Calculated properties

gas-phase oxidative addition of SiH$_{2}$Cl$_{2}$ to CoCl$_{2}$ to form CoH(SiHCl$_{2}$)Cl$_{2}$
functional: PW6B95-D3(BJ) on a saddle from the learned potential OrbMol-v2
remark: not checked against measurements; DFT didn't confirm this saddle
transition-state electronic energy relative to the separated reactants (quartet path): 243.0 kJ/mol